{"compound": "monoclinic Pd2AgSn6", "space_group": "C2/m", "method": "PBEsol", "volume [Å³/atom]": 22.2}
{"compound": "cubic Li9NTe3", "space_group": "Pm-3m", "method": "HSEsol", "onset of strong absorption (10 per μm) [eV]": 4.245, "reflectance at 589 nm [%]": 17.16, "refractive index at 589 nm": 2.414, "extinction coefficient at 589 nm": 0.000, "refractive index at 193 nm": 2.266, "extinction coefficient at 193 nm": 2.250}
{"compound": "Fe8Au", "space_group": "Immm", "system": "spins alternating (001) planes", "method": "HSE06", "remark": "doubtful: it includes the strain energy of another functional's geometry", "energy relative to the ferromagnetic start [meV per Fe atom]": 689.0}
{"compound": "L12 Fe3Ga", "system": "[110] axis strained uniaxially by +1%", "method": "PBEsol+DMFT", "largest lasting moment of a d shell in the paramagnet [μB]": 1.858, "largest instantaneous moment of a d shell [μB]": 2.361}
{"compound": "CeCu2Pb2", "space_group": "I4/mmm", "method": "PET-OMat-S (machine-learned potential)", "formation energy [eV/atom]": -0.05}
{"compound": "hexagonal BaCo2Ge", "space_group": "P63/mmc", "system": "under an applied pressure of 3 GPa", "method": "PBEsol+DMFT", "computed band gap [eV]": 0.00}
{"compound": "Ba2CdSe2F2", "space_group": "P-4m2", "system": "+3.6% shear strain between [100] and [001]", "method": "HSE06", "computed band gap [eV]": 2.89}
{"compound": "cubic TiAl3", "space_group": "Fm-3m", "method": "LDA", "volume [Å³/atom]": 15.5}
{"compound": "cubic ScAgIn2", "space_group": "Fm-3m", "method": "r2SCAN", "longitudinal speed of sound in a polycrystal [km/s]": 3.564, "transverse speed of sound in a polycrystal [km/s]": 1.578, "elastic Debye temperature [K]": 191.6}
{"compound": "trigonal Pb3Cd3S2Se4", "space_group": "P-3m1", "method": "OFR2", "mean electron effective mass [m_e]": 0.19}
{"compound": "SrCu3Al2", "space_group": "P6/mmm", "method": "PBEsol+D3(BJ)", "formation energy [eV/atom]": -0.18}
{"compound": "trigonal CsCrSO6", "space_group": "P312", "system": "up-up-down spin configuration", "method": "PBEsol+U", "net magnetic moment [μB/atom]": 0.04}
{"compound": "Zr2AuAl3", "space_group": "R-3m", "method": "HSE06", "formation energy [eV/atom]": -0.68}
{"compound": "monoclinic C2H8IN", "space_group": "C2/m", "method": "N12", "remark": "doubtful: it includes the strain energy of another functional's geometry", "formation energy [eV/atom]": -0.27}
{"compound": "hexagonal MgCdZnS3", "space_group": "P63mc", "method": "MACE-MPA-0 (machine-learned potential)", "elastic constant C44 [GPa]": 15.82, "Poisson's ratio (Hill average)": 0.345, "longitudinal speed of sound in a polycrystal [km/s]": 4.814, "transverse speed of sound in a polycrystal [km/s]": 2.339, "elastic Debye temperature [K]": 274.3}
{"compound": "trigonal Cs2NaVI6", "space_group": "P-3m1", "system": "shear strain of +4.5% between the [1-100] and [0001] directions", "method": "HSE06", "net magnetic moment [μB/atom]": 0.20}